Q: What does RPBE give for C40 NbSi2 (P6222)?
A: The density of states within about 0.2 eV of the Fermi level is 0.387 states/eV per atom.

Task: estimate the DFT (r2SCAN) result for NiMgN$_{2}$Cl$_{2}$ (Amm2, orthorhombic).
Answer: density of states within about 0.2 eV of the Fermi level 0.351 states/eV per atom

Task: estimate the DFT-PBEsol result for Fe$_{3}$Co (Cmmm, orthorhombic) ([100] axis strained uniaxially by +1.6%).
Answer: density of states within about 0.2 eV of the Fermi level 0.883 states/eV per atom, mean Fermi velocity 3.188 10⁵ m/s, spin polarisation near the Fermi level -8.71 %, largest spin moment on one atom 2.423 μB, energy relative to the unstrained cell 1.296 meV/atom and uniaxial stress, positive in tension 2.444 GPa

Task: estimate the DFT (LDA) result for YCl (Pm$\bar{3}$m, cubic).
Answer: density of states within about 0.2 eV of the Fermi level 0.435 states/eV per atom, mean Fermi velocity 7.281 10⁵ m/s and energy relative to the R-3m structure 345.9 meV/atom

Task: estimate the revTPSS result for Cu3Au-type PtCu$_{3}$ (under an applied pressure of 7.5 GPa) (remark: doubtful).
Answer: density of states within about 0.2 eV of the Fermi level 0.458 states/eV per atom and mean Fermi velocity 5.232 10⁵ m/s

Q: What does DFT (r2SCAN) give for BaCaRu$_{2}$O$_{6}$ (I$\bar{4}$2m, tetragonal) (keeping the SrCaRu$_{2}$O$_{6}$ lattice)?
A: The density of states within about 0.2 eV of the Fermi level is 0.260 states/eV per atom, the spin polarisation near the Fermi level is -95.41 % and the largest spin moment on one atom is 1.396 μB.

Task: estimate the r2SCAN+rVV10 result for NbMoTe$_{4}$ (P$\bar{6}$m2, hexagonal).
Answer: density of states within about 0.2 eV of the Fermi level 0.514 states/eV per atom

Q: What does DFT-PBEsol give for Fe$_{2}$Pt$_{3}$Ni (P2/m, monoclinic)?
A: The density of states within about 0.2 eV of the Fermi level is 0.969 states/eV per atom, the spin polarisation near the Fermi level is -55.00 % and the largest spin moment on one atom is 2.955 μB.

Q: What does DFT-PBE give for NbCu (P6$_{3}$/mmc, hexagonal) (remark: doubtful)?
A: The density of states within about 0.2 eV of the Fermi level is 0.595 states/eV per atom.

Task: estimate the DFT-PBEsol result for rutile VO$_{2}$ (P4$_{2}$/mnm, tetragonal) ((110)-plane biaxial strain: +1.5%).
Answer: density of states within about 0.2 eV of the Fermi level 0.524 states/eV per atom, spin polarisation near the Fermi level 92.34 %, largest spin moment on one atom 1.057 μB, energy relative to the unstrained cell 7.594 meV/atom and mean in-plane stress, positive in tension 8.603 GPa

Q: What does DFT (LDA) give for CaZrMn$_{2}$Co$_{2}$ (Imm2, orthorhombic) ((001)-plane biaxial strain: +2%)?
A: The density of states within about 0.2 eV of the Fermi level is 1.106 states/eV per atom, the spin polarisation near the Fermi level is -4.78 % and the largest spin moment on one atom is 1.849 μB.

Q: What does SCAN give for MnCo (P$\bar{6}$m2, hexagonal)?
A: The density of states within about 0.2 eV of the Fermi level is 1.273 states/eV per atom and the mean Fermi velocity is 3.203 10⁵ m/s.

Q: What does DFT-PBEsol give for HfCo$_{2}$ (Fd$\bar{3}$m, cubic) (keeping the TiCo$_{2}$ lattice)?
A: The density of states within about 0.2 eV of the Fermi level is 1.151 states/eV per atom and the largest spin moment on one atom is 0.000 μB.

Task: estimate the RPBE result for α′-Ag3In (Pm-3m).
Answer: density of states within about 0.2 eV of the Fermi level 0.288 states/eV per atom and mean Fermi velocity 12.52 10⁵ m/s

Task: estimate the DFT-PBEsol result for Cu$_{3}$PSb (P$\bar{6}$m2, hexagonal) (under an applied pressure of 10 GPa) (remark: doubtful: the k-mesh, or the interpolation on it, may be too coarse).
Answer: density of states within about 0.2 eV of the Fermi level 0.605 states/eV per atom

Q: What does DFT (r2SCAN) give for PbCuO$_{2}$ (P4/mmm, tetragonal)?
A: The density of states within about 0.2 eV of the Fermi level is 0.281 states/eV per atom and the mean Fermi velocity is 5.338 10⁵ m/s.

Task: estimate the optB86b-vdW result for MnFePd$_{6}$ (P4/mmm, tetragonal) (keeping the MnFeNi$_{6}$ lattice).
Answer: density of states within about 0.2 eV of the Fermi level 0.772 states/eV per atom, spin polarisation near the Fermi level -4.86 % and largest spin moment on one atom 3.298 μB

Q: What does DFT-PBEsol give for L10 PtNi (under an applied pressure of 8 GPa)?
A: The density of states within about 0.2 eV of the Fermi level is 1.833 states/eV per atom.

Task: estimate the DFT (r2SCAN) result for CaGeCO (P3m1, trigonal).
Answer: density of states within about 0.2 eV of the Fermi level 0.908 states/eV per atom and mean Fermi velocity 1.728 10⁵ m/s

Task: estimate the WC result for SbZn$_{3}$ (Pm$\bar{3}$m, cubic) (keeping the TiZn$_{3}$ lattice).
Answer: density of states within about 0.2 eV of the Fermi level 0.301 states/eV per atom

Q: What does revTPSS give for cubic double perovskite Ba$_{2}$CaOsO$_{6}$ (remark: not the ground state)?
A: The density of states within about 0.2 eV of the Fermi level is 0.457 states/eV per atom, the spin polarisation near the Fermi level is 84.46 % and the largest spin moment on one atom is 1.283 μB.

Q: What does DFT-PBE give for ZrNbF$_{6}$ (Fm$\bar{3}$m, cubic) ((111)-plane biaxial strain: -0.5%)?
A: The density of states within about 0.2 eV of the Fermi level is 1.086 states/eV per atom, the energy relative to the unstrained cell is 0.082 meV/atom and the mean in-plane stress, positive in tension is -0.118 GPa.

Task: estimate the optB88-vdW result for SbBN$_{2}$ (Cmm2, orthorhombic).
Answer: density of states within about 0.2 eV of the Fermi level 0.383 states/eV per atom and mean Fermi velocity 4.967 10⁵ m/s

Q: What does LDA (VWN) give for SnCdSTe (R3m, rhombohedral) (remark: doubtful)?
A: The density of states within about 0.2 eV of the Fermi level is 0.116 states/eV per atom.